Computed values

* BaZn2Al6 (P4/mmm): r²SCAN ε1 at 633 nm -24, imaginary relative permittivity (2nk) at 633 nm 37
* AgRe2O8 (P-1): r²SCAN+rVV10 Curie–Weiss temperature 17 K
* LiBaPuS3 (P21/m): r²SCAN+rVV10 magnetization M 0.83 μB/atom
* CaZrRh (P4/nmm): r²SCAN shear modulus of elasticity 17.1 GPa, elastic modulus (E) 47.2 GPa, Poisson ratio 0.38, mass density 5.24 g/cc, inverse volume compressibility 62.1 GPa, universal anisotropy 2.2
* La2YSbO7 (Imma): r²SCAN energy above the ground-state hull 0.0 meV per atom, cohesive energy 6.32 eV per atom, mass density 6.19 g/cc, spin-orbit-corrected formation energy per atom -3.193 eV per atom
* SrTiF6·2H2O (P21/c): r²SCAN Ti 3d electron count per atom (filled states) 1.7, band center ε_3d − E_VBM of occupied Ti states -3.14 eV, O 2p electron count per atom (filled states) 5.0, band center ε_2p − E_VBM of occupied O states -2.39 eV, H 1s electron count per atom (filled states) 0.3, band center ε_1s − E_VBM of occupied H states -5.53 eV
* K2Ca4Si8O21 (P-1): r²SCAN shortest Si–O bond length 1.57 angstrom, shortest Ca–O bond length 2.24 angstrom, shortest K–O bond length 2.61 angstrom
* Y2AgIn (P4/mmm): r²SCAN shortest Y–Ag bond length 3.14 angstrom, shortest Y–In bond length 3.26 angstrom
* Na2US3 (C2/m): r²SCAN density of electronic states at εF 0.16 per eV per atom
* Ti5Pd (P4/mmm): r²SCAN volume scaling exponent of the magnetic moment 4.21, inverse volume compressibility 115 GPa
* Cu2MnZr8(PO4)12 (P-1): r²SCAN+U Cu 3d electron count per atom (filled states) 9.7, band center ε_3d − E_VBM of occupied Cu states -0.48 eV, Mn 3d electron count per atom (filled states) 5.1, band center ε_3d − E_VBM of occupied Mn states -4.28 eV, Zr 4d electron count per atom (filled states) 1.7, band center ε_4d − E_VBM of occupied Zr states -5.94 eV
* Pd12Pt3Al (P4/mmm): r²SCAN plasma energy ħω_p 4.32 eV, RMS Fermi velocity 2.79 ×10⁵ m/s, product of electrical resistivity ρ and carrier mean free path λ 9.44 ×10⁻¹⁶ Ω m², lowest Drude plasma frequency 3.32 eV, highest plasma frequency ωp in any direction 4.74 eV, resistivity–mean free path product along the best axis 8.02 ×10⁻¹⁶ Ω m²
* Ra4ZrRu3O12 (R-3m): r²SCAN calculated direct band gap 0.44 eV, calculated E_gap with SO coupling 0.38 eV
* NaTlReBr6 (P-31c): r²SCAN+rVV10 energy separation to the next valence band of the same spin 0.00 eV
* LaPd9Cu3 (C2/m): r²SCAN interband part of Im ε(ω) at a photon energy of 0.5 eV 75, interband part of Im ε(ω) at a photon energy of 0.75 eV 49, interband part of Im ε(ω) at a photon energy of 1 eV 37, interband part of Im ε(ω) at a photon energy of 1.25 eV 28, interband part of Im ε(ω) at a photon energy of 1.5 eV 26, interband part of Im ε(ω) at a photon energy of 2 eV 20
* ordered KTe0.5S1.5 (P21/c): r²SCAN+rVV10 energy separation ΔE to the next valence band 0.00 eV